Computed values

Compound & Symmetry & Case & Theory & Remark & Result \\
\hline
m-hafnium dioxide & - & La_Hf–Zr_Hf, μ_tot(q = +2) = 3 μB, μ_tot(q = +1) = 2 μB & HISS & the host itself traps this carrier about as well; this method missed its lab check & (2+/+) double donor level above the valence band 0.76 eV; (2+/+) double donor level below the conduction band 5.82 eV \\
clean Ti(0001) & - & ordered monolayer of the amine C12H27N (R-NH2 → RNH2*, R = dodecyl), surface density 4.49 molecules per nm², 1 in each cell & r²SCAN+rVV10 on rev-vdW-DF2 geometries & not checked against measurements; r2SCAN+rVV10's magnetism here may be an artefact & bare-substrate work function 4.62 eV \\
β-Si3N4 (10-10) surface without adsorbates & - & C atom (bonded to 2 H, C and Zn; C-C 1.52 Å, C-Zn 2.07 Å) of intact adsorbed ZnEt2, surface coverage 0.76 nm⁻² & PBEsol ΔSCF on r²SCAN+rVV10 geometries & its lab check passed, but had no case like this; at best metastable, as a reacted form is lower & BE(C 1s) relative to E_vac of the surface prior to adsorption (single-line experimental calibration) 289.48 eV \\
amorphous indium gallium oxide (In:Ga = 1:5 in atomic ratio) with interstitial oxygen & - & at a site where it relaxes in charge state 0 to a peroxide ion, with O–Ga bonds of 1.97 and 2.01 Å on one O and 1.92 and 2.02 Å on the other & DFT-HSE06 & a learned potential made the glass; not checked against measurements, and a related check on crystals missed; a single hole may be bound too weakly; one site in one model; includes a lasting rearrangement of the glass; a lower form of another sort isn't counted & (-/2-) double acceptor level below the conduction band 2.34 eV; (-/2-) double acceptor level above the valence band 0.69 eV \\
gaseous GaH2(hmds)⁻ & - & doublet, anion of: (bis(trimethylsilyl)amido)dihydridogallium & ωB97X-D3(BJ) & - & q_Hirshfeld(Ga) 0.01 e; Hirshfeld atomic charge of each terminal H bound to the Ga centre -0.20 e; Hirshfeld fragment charge, hmds -0.63 e; Hirshfeld spin density on Ga 0.73; Hirshfeld spin population on each terminal H atom bonded to the central Ga 0.07; Hirshfeld spin population on the bis(trimethylsilyl)amido ligand 0.15 \\
(2×2)-O_fcc/Pt(111) at θ_O = 0.25 & - & C atom (in C9H9O3Ru; bonded to O and Ru, and to Pt of the surface; C-O 1.17 Å, C-Ru 2.18 Å, C-surface Pt 2.02 Å) of the adsorbed product of the step Ru(dmbd)(CO)3 → C9H9O3Ru* + H* (Ru(dmbd)(CO)3 dissociates at a C-H bond of one of the diene's methyls; dmbd = 2,3-dimethylbutadiene), surface coverage 0.94 nm⁻² & RPBE ΔSCF on r²SCAN+rVV10 geometries & its lab check passed, but had no case like this; the program warned about the relaxation's electronic state; the product may have lower forms & C 1s core-level binding energy (CLBE, Fermi-level reference, aligned to one measured peak) 285.43 eV \\
non-crystalline In–Ga–Zn oxide with [In]:[Ga]:[Zn] = 1:3:2 & - & O atom (bonded to 2 In and 2 Ga; 3.33 Å from the defect) at an O vacancy (charge +2; the missing O was bonded to 1 In and 2 Ga; nearest metals In at 2.2 Å, Ga at 2.4 Å, Ga at 2.8 Å, Ga at 2.9 Å and Zn at 3.0 Å) & HSE06 on r²SCAN geometries & such values missed their lab check; a learned potential made the glass & ¹⁷O quadrupolar coupling constant C_Q 3.16 MHz \\
oxygen vacancy with an added hydrogen atom near the interface of amorphous HfO2 deposited on monolayer MoS2 & - & 1.1 Å deep in a-HfO2, measured from interface 1 & HSE06+D3(BJ) & one site in one model; the passivant doesn't stay bonded at the defect & net magnetic moment (spin only) in charge state +2 1 Bohr magnetons; nearest-neighbour distance of the H atom (H–S), q = +2 1.347 Å; net atomic charge on the H atom from IAO population analysis, charge state +2 0.12 e; largest atomic Hirshfeld spin population, on Mo, charge state +2 0.34 Bohr magnetons \\
amorphous GaZnO_x (Ga/Zn = 2/1) & - & Ga atom (bonded to 4 O; 3.16 Å from the defect) at interstitial H (charge -1; as H on metal; nearest metals Zn at 1.7 Å, Ga at 1.7 Å, Ga at 3.2 Å, Ga at 3.3 Å and Ga at 3.4 Å) & DFT-r2SCAN & such values missed their lab check; a learned potential made the glass; usually not the lowest form at this charge; includes a lasting rearrangement of the glass & NQCC C_Q for Ga-71 -11.2 MHz; EFG asymmetry parameter η 0.59 \\
adsorbed CH3 on Ru(10-15) bearing 1.2 preadsorbed 2,3-dimethylbutadiene (dmbd) molecules per nm² & - & 1.69 nm² cell, dmbd: 2,3-dimethylbutadiene & rev-vdW-DF2 & - & total net Bader charge summed over the adsorbate atoms -0.30 e; ΔΦ (after minus before adsorption) -0.05 eV; highest harmonic vibrational frequency of the adsorbate 3001 1/cm \\
HCl adsorbed on a silicon-terminated Mo3Si(110) slab precovered with 8.9 carbon atoms per nm² & - & periodic surface cell of 1.35 square nanometres & RPBE//rev-vdW-DF2 & the same calculation in rev-vdW-DF2 missed its lab check on clean surfaces; the surface itself rearranges; may include a further rebuilding of the surface & E_ads (negative if bound) 0.04 eV; coverage-induced change in adsorption energy from the clean surface (positive if weaker) -0.08 eV \\
gaseous SbH2(NCO) & - & name: dihydrido(isocyanato)antimony & binary-encounter-Bethe (BEB) theory on G0W0 levels//ωB97X-D3(BJ) & not checked against measurements & total ionisation cross section σ_ion for 70 eV electrons 9.77 Å²; total ionisation cross section σ_ion for 100 eV electrons 9.50 Å²; total ionisation cross section σ_ion for 200 eV electrons 7.55 Å²; total ionisation cross section σ_ion for 500 eV electrons 4.44 Å²; total ionisation cross section σ_ion for 1000 eV electrons 2.70 Å² \\
dissociation of SiFN(CH3)2* into SiN(CH3)2* and F* on the Si-terminated HfSi(210) surface (lattice parameters b < c < a) & - & - & rev-vdW-DF2 & this method missed its lab check & activation energy from the adsorbed reactant 0.55 eV \\
Zr substituting for Cu at the (112)[1-10] symmetric tilt grain boundary in θ-CuAl2 & - & one solute atom per 0.83 nm² & DFT-r2SCAN & not checked against measurements; may depend strongly on the coverage; the fracture surfaces are metastable & change in ideal work of separation per segregant atom, Rice-Wang thermodynamic model, segregant remaining at its as-fractured site (negative if embrittling) 0.15 eV; ΔW_sep (solute at its as-cleaved surface site) 0.03 J/m^2; as-cleaved fracture-surface segregation energy relative to substitutional solute in bulk CuAl2 (negative = attractive) -1.86 eV \\
CHF3 adsorbed on bare In0.5Ga0.5As(110) & - & coverage 0.69 per nm², intact & r²SCAN+rVV10 & this method missed its lab check; the alloy is an ordered stand-in & adsorption energy E_ads (negative = exothermic) -0.32 eV \\
non-crystalline In–Ga–Zn oxide with [In]:[Ga]:[Zn] = 1:4:1 & - & O atom (bonded to 1 In, 1 Ga and 2 Zn; 3.88 Å from the defect) at interstitial H (charge +1; as a hydroxyl; nearest metals Ga at 2.4 Å, Zn at 2.5 Å, In at 2.6 Å, In at 2.8 Å and Zn at 3.4 Å) & LAK on r²SCAN geometries & such values missed their lab check; a learned potential made the glass & ¹⁷O quadrupolar coupling constant C_Q 4.08 MHz \\
gaseous Ta(OH)3I2 & - & - & ωB97X-D3(BJ) & - & magnitude of the dipole moment 1.55 D \\
the transition state of the gas-phase oxygen transfer NbHCp2 + N2O → NbH(O)Cp2 + N2 & - & singlet path & ωB97X-D3(BJ) & - & imaginary-mode wavenumber (magnitude) 725 1/cm; d(Nb–N) of the shorter extra bond linking the two reactants 2.26 Å; Mayer bond order of the shorter additional Nb-N bond between the two reactants 0.48; niobium–nitrogen interatomic distance (longer additional reactant–reactant bond) 2.63 Å; Mayer bond order of the longer additional Nb-N bond between the two reactants 0.17; Hirshfeld charge of the first reactant fragment 0.66 e \\
amorphous In-Ga-Zn oxide (In:Ga:Zn = 1:3:6) & - & Zn atom (bonded to 3 O; to 4 O without the defect; 2.01 Å from the defect) at an O vacancy holding one H (charge -1; as H on metal; the missing O was bonded to 1 Ga and 3 Zn; nearest metals Zn at 1.5 Å, Ga at 1.7 Å, Zn at 2.0 Å, Zn at 2.3 Å and Ga at 3.4 Å) & DFT-r2SCAN & not checked against measurements; a learned potential made the glass; metals trap two of the electrons, and in HSE06 such forms are almost never as stable as charge +1; without the cell's charged background, about 0.2 eV higher per unit of positive charge; with the core hole its sign may differ & ΔE_B(Zn 1s, initial state) with respect to the pristine-film Zn average 0.45 eV; initial-state ΔBE(Zn 1s) vs. the same atom without the defect 0.20 eV \\
Si2N2O & Cmc21 & vanadium (V, which isn't a vacancy) on Si's site, net spin 1 μB at charge 0 and 2 μB at charge -1 & DD-r²SCAN & such values missed their lab check & reorganization energy in charge state 0, from the optimized geometry of charge state -1 1.02 eV; Huang–Rhys factor in charge state 0, starting from the geometry of charge state -1 16; effective phonon frequency ħΩ for charge state 0 in the 0/-1 configuration coordinate diagram 56 meV; reorganization energy in charge state -1, from the optimized geometry of charge state 0 1.02 eV; Huang–Rhys factor in charge state -1, starting from the geometry of charge state 0 16; effective phonon frequency ħΩ for charge state -1 in the 0/-1 configuration coordinate diagram 54 meV \\
SiO2 (amorphous, OH surface density 4.1/nm²) & - & etch step (*O)SiF3 + SF4(g) → *OSF3 + SiF4(g) (SF4 breaking the last Si-O back bond; once the site has reacted with 2 HF), four-coordinate Si site, Si-F = 1.56/1.57/1.57 Å and Si-O = 1.60 Å in the initial state, 1.60 Å bond dissociates, 1.45 nm² periodic cell & RPBE//r²SCAN+rVV10 & r2SCAN+rVV10 missed its lab check on barriers; one patch of a glass that a learned potential made; one site of one small amorphous model; the surface is metastable, as it has a lower form & reverse activation barrier with respect to the adsorbed final state 0.48 eV \\
Cl-covered Ge(001)-2×1 & - & reaction GeCl2(g) + Cl* → GeCl3* (insertion in a surface bond) at a surface Ge atom, 2.56 nm² cell & ωB97M-V//r²SCAN+rVV10 with a CCSD(T) cluster correction & not checked against measurements & adsorption energy of the reactant before it reacts (negative values mean binding) -0.33 eV; overall reaction energy, from the separated reactants to the product -0.92 eV \\
amorphous Al2O3 on an amorphous SiO2 substrate & - & O atom (bonded to 3 Al at 1.79 to 1.90 Å; 3.4 Å from the defect's centre; 3.8 Å into the amorphous Al2O3 from the other interface) at an O vacancy (charge +2; 4.4 Å into the amorphous Al2O3 from the interface) in a stack & HSE06 ΔSCF & atoms' shifts narrowly missed their lab check; one small model of the interface; includes a wider rearrangement of the stack & O 1s binding energy shift with respect to the same atom without the defect 1.11 eV \\
amorphous InGaO_x (In/Ga = 1/2) & - & O atom (bonded to 2 In and 1 Ga; to 2 In and 2 Ga without the defect; 2.88 Å from the defect) at interstitial H (charge -1; as a hydroxyl; nearest metals Ga at 2.4 Å, Ga at 2.5 Å, Ga at 2.5 Å, In at 2.9 Å and Ga at 3.2 Å) & LAK on r²SCAN geometries & such values missed their lab check; a learned potential made the glass; metals trap two of the electrons, and in HSE06 such forms are almost never as stable as charge +1; the sign means little, as η is near 1 & ¹⁷O quadrupolar coupling constant C_Q -3.82 MHz \\
non-crystalline In–Ga–Zn oxide with [In]:[Ga]:[Zn] = 1:1:2 & - & O atom (bonded to 1 In, 1 Ga and 2 Zn; 2.45 Å from the defect) at two interstitial H from a split H2 (charge 0; as one H on metal and a hydroxyl; the metals nearest to either H are Zn at 1.6 Å, Zn at 2.5 Å, In at 2.6 Å, In at 2.6 Å and In at 2.8 Å) & DFT-r2SCAN & not checked against measurements; a learned potential made the glass; with the core hole its sign may differ & ΔE_B(O 1s, initial state) with respect to the pristine-film O average -0.05 eV; initial-state ΔBE(O 1s) vs. the same atom without the defect 0.21 eV \\
Si(100)-(2×1):F with F–Si–Si–F dimers & - & reacted ZrCp(NMe2)3 (split into C9H17FN2Zr (with F from the slab, on F) and C2H6N (on Si)), surface coverage 0.85 nm⁻² & r²SCAN on r²SCAN+rVV10 geometries & other products may be lower & E_vac(with adsorbate) − E_vac(without adsorbate) -1.24 eV \\
zinc-blende gallium(III) arsenide & - & Se_As–H_i, charge +1, spin 1/2, about C3v symmetry, nucleus: Ga with 1 H at 1.69 Å and 3 As at 2.42 Å, 3.45 Å from the atom with the most spin & r²SCAN on HSE06 geometries & this charge is never the stable one; the isotropic part lacks core polarization; in a test radical the isotropic part was over 25% off the all-electron value & isotropic hyperfine parameter a(⁶⁹Ga) 347 MHz; ⁶⁹Ga anisotropic hyperfine parameter b (A∥ = a + 2b) 79.8 MHz \\
gas-phase ligand exchange between WH2(O)F2 and BH3 to form WH3(O)F and BH2F & - & - & transition-state theory with Eckart tunneling on CCSD(T)//ωB97X-D3(BJ) & not checked against measurements; in ωB97M-V at 300 °C it's limited by collisions, so only an upper bound; overstated, as the saddle lies below the reactants; its basis overbinds saddles with such heavy atoms, so the barrier is probably too low & log10 k at 100 °C (high-pressure limit, k in cm³ molecule⁻¹ s⁻¹) -9.2; log10 k at 200 °C (high-pressure limit, k in cm³ molecule⁻¹ s⁻¹) -9.2; log10 k at 300 °C (high-pressure limit, k in cm³ molecule⁻¹ s⁻¹) -9.1; log10 k at 400 °C (high-pressure limit, k in cm³ molecule⁻¹ s⁻¹) -9.1 \\
near-interface Ga dangling bond with three As back-bonds at Al2O3/In0.5Ga0.5As(110) & - & 1.2 Å into the In0.5Ga0.5As from interface 1, the upper (110) face of In0.5Ga0.5As against Al2O3, total charge +1, reaction: Ga-H + H on an anion → bare Ga + H2 & DFT-HSE06 & one path at one site in one model; an end point may not be fully relaxed; the products have a lower arrangement; not checked against measurements & reverse reaction barrier 0.21 eV; ΔE_rxn 1.07 eV \\
gaseous CrCp(CO)(NO)⁻ & - & doublet, anion of: carbonyl(cyclopentadienyl)(nitrosyl)chromium & ωB97X-D3(BJ) & - & shortest distance from the central chromium atom to a ligand carbon atom 1.846 Å; longest Cr–C distance from the central atom to a ligand 2.267 Å; distance between the chromium and nitrogen atoms 1.703 Å; θ(C-Cr-Cp) 125 °; ∠C–Cr–N 95 °; ∠Cp–Cr–N 140 ° \\
wurtzite GaN & P63mc & Ge on Ga's site next to In on Ga's site, charge +1, atom: In with 4 N at 2.09 to 2.14 Å, part of the defect & HSE06 ΔSCF on r²SCAN geometries & such values missed their lab check, which had only other elements & In 3d core-level binding energy shift relative to substitutional In on the Ga site in charge state 0 0.48 eV \\
amorphous InGaO_x (In/Ga = 2/1) & - & O atom (bonded to 2 In and 1 Ga; 3.16 Å from the defect) at an O vacancy (charge +2; the missing O was bonded to 1 In and 2 Ga; nearest metals Ga at 2.6 Å, In at 2.7 Å, In at 2.9 Å, Ga at 2.9 Å and Ga at 3.5 Å) & DFT-r2SCAN & not checked against measurements; a learned potential made the glass; includes a lasting rearrangement of the glass; without the cell's charged background, about 0.2 eV higher per unit of positive charge; with the core hole its sign may differ & ΔE_B(O 1s, initial state) with respect to the pristine-film O average -0.23 eV; initial-state ΔBE(O 1s) vs. the same atom without the defect -0.24 eV \\